rev-vdW-DF2 run on bare Cu(111), ordered monolayer of the thiol C11H25NS (R-SH → RS* + ½ H2, R = 11-aminoundecyl) (remark: this kind of calculation missed its lab check; without the metal adatoms that real thiolates bind) finished: grafting density giving the lowest per-molecule energy (of 3.64, 4.55 and 5.21) = 3.64 molecules/nm²
BEEF-vdW on rev-vdW-DF2 geometries run on unmodified HfO₂(1̄11) in the monoclinic phase, ordered monolayer of the phosphonic acid C4H11O3P (R-PO(OH)2 → RPO3H* + H*, R = butyl, H* on a surface anion) (remark: this kind of calculation missed its lab check; at one density or more, a proton has passed between the heads, so the equation gives their average form; at one density or more, protons moved, so the layer isn't quite the equation's product) finished: more stable of the coverages 2.29 and 4.58 by energy per molecule = 2.29 molecules/nm²
r2SCAN+rVV10 on rev-vdW-DF2 geometries run on bare α-Al₂O₃(0001) slab, ordered monolayer of the thiol C12H10S (R-SH → RS* + H*, R = biphenyl-4-yl, H* on a surface anion) (remark: this kind of calculation missed its lab check) finished: grafting density giving the lowest per-molecule energy (of 2.56, 3.41 and 5.11) = 3.41 molecules/nm²